At the HSE06 level, the (Ti_{Zr}–O_{i}) defect complex in monoclinic ZrO2 (#14) (charge state -1, total spin 1/2, approximate point group C1) (remark: this charge is never the stable one) shows a N↑ − N↓ summed over all O atoms of 1.04 electrons, a N↑ − N↓ summed over all Ti atoms of 0.00 electrons and a N↑ − N↓ summed over all Zr atoms of -0.04 electrons.